DFT results

Compound; Space group; System; observed; Theory; Remark; Result
LaSmN2; P4/mmm; -; -; LDA; doubtful: it includes the strain energy of another functional's geometry; energy relative to the composition-weighted average of SmN and LaN in their Fm-3m forms 67.02 meV per atom
Bi2 Co1 In6 (10-10) surface; P-62m, #189; 13.8 Å film; -; LDA; doubtful: it includes the strain energy of another functional's geometry; surface energy γ 0.5 J/m^2
Ru3 Ti4; R-3, #148; -; -; LDA; doubtful: the average over energy may be far from the value at the Fermi level itself, and can even change the other way; average DOS within approximately ±0.4 eV of the Fermi level 0.694 states/eV per atom
Zr4AuIn3; P4/mmm; (110) surface, 6.6 Å film; -; PET-OMAD-S (machine-learned potential); -; surface energy γ 1.4 J/m^2
Au4 Er1 (110) surface; I4/m, #87; 9.4 Å film; -; r2SCAN; -; "average DOS within approximately ±0.2 eV of the Fermi level 0.808 states/eV per atom; DOS spin polarization near E_F -60.08 %; maximum site-projected spin moment 2.882 Bohr magnetons"
Al2 Au2 Zn1 (010) surface; Pmmn, #59; 4.3 Å film; -; PBEsol; -; WF 4.5 eV
copper zinc tin selenide (Cu2ZnSnSe4); Fmm2, #42; -; -; AK13; -; median photon energy of the optical transitions 3.359 eV
L12 VCo3; -; Zr-for-vanadium substitution, 1 in 8; -; BEEF-vdW; -; average DOS within approximately ±0.4 eV of the Fermi level 1.152 states/eV per atom
Al1 C2 Cr1 Ti4 (11-20) surface; P-6m2, #187; 4.5 Å film; -; PBEsol; -; "average nearest-neighbor distance ⟨d_NN⟩ 2.133 Å; film thickness (nucleus to nucleus) 2.974 Å; shortest interatomic distance d_min 1.951 Å"
Sn3Ge6Si14P; P1; close pair; -; PBEsol; doubtful; pair interaction energy E_int (negative values indicate attraction) 0.859 eV
Pd1 Pt1 Si1; Pnma, #62; neutral Pd-on-Pt antisite defect, 24-atom cell; -; r2SCAN; -; average DOS within approximately ±0.4 eV of the Fermi level 0.179 states/eV per atom
Cu1 Ir4 La2 Si3; P-4m2, #115; neutral O interstitial defect, 30-atom cell, from the pure elements; -; r2SCAN+D3(BJ); -; formation enthalpy -2.2 eV
Mg4 Sr1 (110) surface; I4/m, #87; 10.2 Å film; -; vdW-DF-cx; -; WF 3.0 eV
Al5P2As3; C2; (100) surface, 17.7 Å film; -; vdW-DF-cx; doubtful: it includes the strain energy of another functional's geometry; surface energy γ 1.7 J/m^2
Nb1 S7 Se1 W3; Cm, #8; -; -; HSE06+D3(BJ); -; average DOS within approximately ±0.4 eV of the Fermi level 0.208 states/eV per atom
Sc4Pd2AgIn; R-3m; (10-10) surface, 6.8 Å film; -; PBEsol; -; average DOS within approximately ±0.2 eV of the Fermi level 0.752 states/eV per atom
As2 Cd1 La2 O2 Zn1; P-4m2, #115; neutral As-on-Zn antisite defect, 32-atom cell, from the pure elements; -; r2SCAN; -; formation enthalpy 2.6 eV
Zn2TaN3; Cmc21; (100) surface, 4.9 Å film; -; HSE06; -; calculated minimum direct band gap 3.630 eV
As1 Ba1 Pd1; -; (11-20) slab, about 9 Å thick; -; r2SCAN; -; average DOS within approximately ±0.2 eV of the Fermi level 0.696 states/eV per atom
Cu3 Sn1; P63/mmc, #194; -; -; LDA (VWN); -; average DOS within approximately ±0.4 eV of the Fermi level 0.281 states/eV per atom
Cd1 Sb2 Si1; I-42d, #122; -; -; CAM-B3LYP; -; "calculated largest spacing between adjacent energy levels near the Fermi level 3.040 eV; calculated electronic gap between occupied and empty levels 3.040 eV"
B-type yttrium sesquioxide (001) surface; -; 5.6 Å film; Y2O3 (monoclinic, C2/m): mean surface energy 2.78 J/m² (surface enthalpy); HSE06; -; surface energy γ 1.9 J/m^2
ZrTa2C; Cmmm; -; -; HSE06; doubtful: it includes the strain energy of another functional's geometry; ΔE_f -0.5 eV atom⁻¹
BaMgAu2Ga; I-4m2; (100) surface, 4.4 Å film; -; vdW-DF-C09; doubtful: it includes the strain energy of another functional's geometry; surface energy γ 1.1 J/m^2